An O atom (bonded to 2 In and 1 Zn; 3.16 Å from the defect) at an O vacancy (charge +2; the missing O was bonded to 1 In and 2 Ga; nearest metals Ga at 1.9 Å, Ga at 2.2 Å, In at 2.7 Å, Ga at 3.2 Å and Zn at 3.5 Å) in low-density amorphous InGaZnO4 (5.24 g/cm³) was studied in r²SCAN (remark: not checked against measurements; a learned potential made the glass; without the cell's charged background, about 0.2 eV higher per unit of positive charge; with the core hole its sign may differ), where its O 1s BE shift (initial state only) vs. mean O BE of the defect-free film equals 0.26 eV and its initial-state oxygen 1s core-electron binding energy minus that of the same atom without the defect equals 0.05 eV.